DFT results

## vanadium disilicide (VSi2) (No. 180), P on Si's site near Si on V's site
DFT-PBEsol results
remark: not checked against measurements
formation energy relative to that of off-center P on V's site: -0.32 eV